Calculated properties

Task: estimate the r2SCAN+rVV10 result for Y6AuBr10 (P-1).
Answer: yttrium 4d density of states at the Fermi energy per eV per yttrium atom 0.76, gold 5d density of states at the Fermi energy per eV per gold atom 0.31 and bromine 4p density of states at the Fermi energy per eV per bromine atom 0.030

Q: What does DFT (r2SCAN) give for Ni8RuTe8 (Fm-3m)?
A: The K0 is 98 GPa.

Q: What does DFT (r2SCAN) give for BaCo₂Al₉ (#191)?
A: The interband contribution to ε2 at 3 eV is 20 and the interband contribution to ε2 at 5 eV is 7.3.

Q: What does r2SCAN+rVV10 give for CsAg₂InBr₆ (#146)?
A: The per-atom electron population of the occupied In(5p) states is 1.5, the per-atom electron population of the occupied Br(4p) states is 5.5 and the DOS-weighted average of E − E_VBM over occupied Br 4p states is -2.41 eV.